DFT results

compound & symmetry & functional & bulk modulus B0 [GPa] \\
\hline
cubic FeIr2Be & Fm-3m & r2SCAN & 267 \\
Ta2ReC2 & I4/mmm & PBEsol & 327 \\